- Dy1 F7 Hf1 [P21]: r²SCAN shifted to the HSE06 gap principal refractive index at 589 nm (6° from a) 1.47, refractive index along the b axis at 589 nm 1.48, refractive index at 589 nm nearly normal to the ab plane 1.48
- KZn4As2P [P4/mmm]: r²SCAN shifted to the HSE06 gap real part of the refractive index at 589 nm with the electric field perpendicular to c 3.63, real part of the refractive index for E ∥ c at 589 nm 3.56
- C3H12BiCl3N6S3 [Cc]: r²SCAN shifted to the HSE06 gap+SOC refractive index along the a axis at 589 nm 2.02, refractive index along the b axis at 589 nm 2.06, real part of the refractive index for E ∥ c at 589 nm 2.11
- lithium chlorosulfonate (LiSO3Cl) [C2/m]: r²SCAN+rVV10 shifted to the HSE06 gap RI at 589 nm (almost normal to the bc plane) 1.55, refractive index along the b axis at 589 nm 1.56, index of refraction at 589 nm for light polarized 3° from the c-axis 1.68
- β-bismuth triborate: r²SCAN shifted to the HSE06 gap+SOC index of refraction at 589 nm for light polarized 44° from the c-axis 1.91, principal refractive index at 589 nm (39° from a) 1.96, refractive index along the b axis at 589 nm 1.97; vs measured: BiB3O6 (C2): refractive index = 1.7854 (single crystal, middle principal value)
- I2 Np1 O2 Pr1 [P4mm]: r²SCAN+rVV10 shifted to the HSE06 gap real part of the refractive index at 589 nm with the electric field perpendicular to c 2.22, real part of the refractive index for E ∥ c at 589 nm 2.08
- Li2TaNbO6 [P4mm]: r²SCAN shifted to the HSE06 gap real part of the refractive index at 589 nm with the electric field perpendicular to c 2.03, real part of the refractive index for E ∥ c at 589 nm 2.05
- CsTlCO3 [C2/m]: r²SCAN shifted to the HSE06 gap principal refractive index at 589 nm (16° from a) 1.73, refractive index along the b axis at 589 nm 1.83, index of refraction at 589 nm for light polarized 22° from the c-axis 1.86
- C11H19NO [P-1]: r²SCAN+rVV10 shifted to the HSE06 gap index of refraction at 589 nm for light polarized 34° from the c-axis 1.55, n(589 nm) at 53° from the b axis 1.63, principal refractive index at 589 nm (17° from a) 1.88
- wolframite-type iron vanadate: r²SCAN+U shifted to the HSE06 gap refractive index along the b axis at 589 nm 2.71, refractive index at 589 nm nearly normal to the ab plane 2.94, principal refractive index at 589 nm (10° from a) 3.14
- Cl1 Cr1 O4 Pr1 [C2/m]: r²SCAN shifted to the HSE06 gap refractive index along the b axis at 589 nm 2.01, index of refraction at 589 nm for light polarized 5° from the c-axis 2.16, RI at 589 nm (almost normal to the bc plane) 2.20
- Ca3 In1 P3 [Pnma]: r²SCAN shifted to the HSE06 gap refractive index along the a axis at 589 nm 3.31, refractive index along the b axis at 589 nm 3.29, real part of the refractive index for E ∥ c at 589 nm 3.43
- Cl8 Fr1 K1 Tl2 [I-4]: r²SCAN+rVV10 shifted to the HSE06 gap real part of the refractive index at 589 nm with the electric field perpendicular to c 1.81, real part of the refractive index for E ∥ c at 589 nm 1.79
- In3 Na3 S8 Te1 [R-3m]: r²SCAN shifted to the HSE06 gap real part of the refractive index at 589 nm with the electric field perpendicular to c 3.13, real part of the refractive index for E ∥ c at 589 nm 2.73
- Ba1 Co1 Lu2 O5 [Pnma]: r²SCAN+U shifted to the HSE06 gap refractive index along the a axis at 589 nm 2.10, refractive index along the b axis at 589 nm 2.06, real part of the refractive index for E ∥ c at 589 nm 2.09
- F4 Ni1 Sn1 [C2]: r²SCAN+U+rVV10 shifted to the HSE06 gap refractive index along a* (λ = 589 nm) 1.77, real part of the refractive index for E ∥ c at 589 nm 1.83, refractive index along the b axis at 589 nm 1.95
- La2ZrN2Te2 [I4/mmm]: r²SCAN shifted to the HSE06 gap real part of the refractive index at 589 nm with the electric field perpendicular to c 3.68, real part of the refractive index for E ∥ c at 589 nm 3.85
- Ba1 F22 Ru2 Xe5 [Fmmm]: r²SCAN shifted to the HSE06 gap refractive index along the a axis at 589 nm 1.60, refractive index along the b axis at 589 nm 1.83, real part of the refractive index for E ∥ c at 589 nm 1.70
- C10H11N3O4 [P-1]: r²SCAN+rVV10 shifted to the HSE06 gap n(589 nm) at 39° from the b axis 1.53, principal refractive index at 589 nm (41° from a) 1.86, index of refraction at 589 nm for light polarized 41° from the c-axis 1.96
- barium vanadium sulfide (BaVS3) [Cc]: r²SCAN shifted to the HSE06 gap RI at 589 nm (almost normal to the bc plane) 2.79, refractive index along the b axis at 589 nm 3.10, index of refraction at 589 nm for light polarized 4° from the c-axis 3.24
- Ca2Co2B2P4O16(OH)2·4H2O [P-1]: r²SCAN+U shifted to the HSE06 gap n(589 nm) at 55° from the b axis 1.60, index of refraction at 589 nm for light polarized 35° from the c-axis 1.61, principal refractive index at 589 nm (13° from a) 1.63
- Cs2Gd6N2Te7 [C2/m]: r²SCAN+rVV10 shifted to the HSE06 gap refractive index along the b axis at 589 nm 2.72, RI at 589 nm (almost normal to the bc plane) 2.79, index of refraction at 589 nm for light polarized 6° from the c-axis 2.89
- C12H16CoN2O6 [C2/c]: r²SCAN+rVV10 shifted to the HSE06 gap index of refraction at 589 nm for light polarized 15° from the c-axis 1.54, refractive index along the b axis at 589 nm 1.73, principal refractive index at 589 nm (33° from a) 1.74
- Sr2PrCu2GaO7 [Ima2]: r²SCAN shifted to the HSE06 gap refractive index along the a axis at 589 nm 1.97, refractive index along the b axis at 589 nm 2.41, real part of the refractive index for E ∥ c at 589 nm 2.38